Simulation summary

Within PBEsol, Pb4Te2SeS (Cm) (remark: doubtful) is found to have a near-Fermi-level density of states (DOS, window half-width ≈ 0.2 eV) of 0.116 states/eV per atom.

Within LDA, C2 Co1 Fe1 O6 (R3̄) (-2.4% isotropic strain within the (0001) plane) is found to have a near-Fermi-level density of states (DOS, window half-width ≈ 0.2 eV) of 0.836 states/eV per atom, a degree of spin polarisation around E_F of -94.29 %, a highest spin moment of any atom of 3.613 Bohr magnetons, a ΔE vs. the undeformed cell of 9.507 meV per atom and a mean biaxial stress (tension positive) of -7.138 GPa.

Ge2 Si2 Ti3 V1 (Pmmm) (+1.6% isotropic strain within the (001) plane) was studied in PBEsol (remark: doubtful: the average over energy may be far from the value at the Fermi level itself, and can even change the other way), where its near-Fermi-level density of states (DOS, window half-width ≈ 0.2 eV) equals 0.680 states/eV per atom.

C49 TiSi2 (Cmcm) was studied in r2SCAN, where its near-Fermi-level density of states (DOS, window half-width ≈ 0.2 eV) equals 0.248 states/eV per atom.